Task: estimate the r²SCAN+rVV10 result for Tl3LaTm2Te6 [C2/m].
Answer: Tm–Te nearest-neighbor distance 3.05 Å, La–Te nearest-neighbor distance 3.19 Å and Tl–Te nearest-neighbor distance 3.37 Å

Q: What does r²SCAN+rVV10 give for TlGeI2Br [I4cm]?
A: The Ge–Br nearest-neighbor distance is 2.49 Å, the Ge–I nearest-neighbor distance is 2.95 Å and the Tl–I nearest-neighbor distance is 3.55 Å.

Task: estimate the r2SCAN meta-GGA result for In2GeF6 [P-3m1].
Answer: Ge–F nearest-neighbor distance 1.81 Å and In–F nearest-neighbor distance 2.95 Å

Q: What does r2SCAN meta-GGA give for Y4PtGe8 [Pmm2]?
A: The Pt–Ge nearest-neighbor distance is 2.43 Å, the Ge–Ge nearest-neighbor distance is 2.51 Å and the Y–Ge nearest-neighbor distance is 2.98 Å.

Task: estimate the r2SCAN meta-GGA result for HfNiAl [P-62m].
Answer: Ni–Al nearest-neighbor distance 2.42 Å and Hf–Ni nearest-neighbor distance 2.69 Å

Task: estimate the r2SCAN meta-GGA result for VZn5 [Cmmm].
Answer: Zn–Zn nearest-neighbor distance 2.58 Å and V–Zn nearest-neighbor distance 2.68 Å

Q: What does r2SCAN meta-GGA give for CaPd2In4 [Pnma]?
A: The Pd–In nearest-neighbor distance is 2.75 Å and the Ca–In nearest-neighbor distance is 3.24 Å.

Task: estimate the r²SCAN+rVV10 result for Ca2YbSe3 [P-3m1].
Answer: Yb–Se nearest-neighbor distance 2.92 Å and Ca–Se nearest-neighbor distance 2.94 Å

Q: What does r²SCAN+rVV10 give for C21H15BrO [P-1]?
A: The C–H nearest-neighbor distance is 1.08 Å, the C–C nearest-neighbor distance is 1.34 Å, the C–O nearest-neighbor distance is 1.36 Å and the C–Br nearest-neighbor distance is 1.90 Å.

Q: What does r2SCAN meta-GGA give for Ti2VRu [P4/mmm]?
A: The Ti–Ru nearest-neighbor distance is 2.70 Å and the Ti–V nearest-neighbor distance is 2.70 Å.

Q: What does r2SCAN meta-GGA give for Au6ZnGe [I4/mmm]?
A: The Au–Zn nearest-neighbor distance is 2.76 Å, the Au–Au nearest-neighbor distance is 2.77 Å and the Au–Ge nearest-neighbor distance is 2.84 Å.

Q: What does r2SCAN meta-GGA give for LiBaTl4 [Cmcm]?
A: The Li–Tl nearest-neighbor distance is 2.82 Å, the Tl–Tl nearest-neighbor distance is 3.05 Å and the Ba–Tl nearest-neighbor distance is 3.58 Å.

Q: What does r²SCAN+U give for LiCuInF6 [P4_2nm]?
A: The Cu–F nearest-neighbor distance is 1.92 Å, the Li–F nearest-neighbor distance is 1.97 Å and the In–F nearest-neighbor distance is 2.04 Å.

Q: What does r²SCAN+rVV10 give for Rb5AuBr4 [I4/mmm]?
A: The Rb–Au nearest-neighbor distance is 3.42 Å and the Rb–Br nearest-neighbor distance is 3.42 Å.

Task: estimate the r²SCAN+U result for BaMg30NiO32 [P4/mmm].
Answer: Mg–O nearest-neighbor distance 1.89 Å, Ni–O nearest-neighbor distance 1.90 Å and Ba–O nearest-neighbor distance 2.37 Å

Q: What does r2SCAN meta-GGA give for NbFeCoAl [F-43m]?
A: The Fe–Al nearest-neighbor distance is 2.58 Å, the Nb–Co nearest-neighbor distance is 2.58 Å and the Nb–Fe nearest-neighbor distance is 2.58 Å.

Task: estimate the r²SCAN+U result for Ba4MgPu3O12 [C2/m].
Answer: Pu–O nearest-neighbor distance 2.08 Å, Mg–O nearest-neighbor distance 2.17 Å and Ba–O nearest-neighbor distance 2.80 Å

Task: estimate the r2SCAN meta-GGA result for FeNi5 [Amm2].
Answer: Ni–Ni nearest-neighbor distance 2.45 Å and Fe–Ni nearest-neighbor distance 2.47 Å

Task: estimate the r²SCAN+rVV10 result for La3Ge3Cl2 [C2/m].
Answer: Ge–Ge nearest-neighbor distance 2.51 Å and La–Cl nearest-neighbor distance 2.89 Å

Q: What does r²SCAN+rVV10 give for Ni2SbTe [P-3m1]?
A: The Ni–Ni nearest-neighbor distance is 2.46 Å, the Ni–Sb nearest-neighbor distance is 2.49 Å and the Ni–Te nearest-neighbor distance is 2.54 Å.

Q: What does r2SCAN meta-GGA give for Ta3Nb4V [P4/mmm]?
A: The Nb–V nearest-neighbor distance is 2.79 Å and the Ta–Nb nearest-neighbor distance is 2.85 Å.

Q: What does r2SCAN meta-GGA give for Ba2SrTi2O7 [I4/mmm]?
A: The Ti–O nearest-neighbor distance is 1.96 Å, the Sr–O nearest-neighbor distance is 2.76 Å and the Ba–O nearest-neighbor distance is 2.78 Å.

Q: What does r2SCAN meta-GGA give for Zr2WO4(PO4)2 [Pbcn]?
A: The P–O nearest-neighbor distance is 1.53 Å, the W–O nearest-neighbor distance is 1.77 Å and the Zr–O nearest-neighbor distance is 2.03 Å.

Task: estimate the r²SCAN+rVV10 result for Rb3Ce2ScS6 [C2/m].
Answer: Sc–S nearest-neighbor distance 2.66 Å, Ce–S nearest-neighbor distance 2.86 Å and Rb–S nearest-neighbor distance 3.27 Å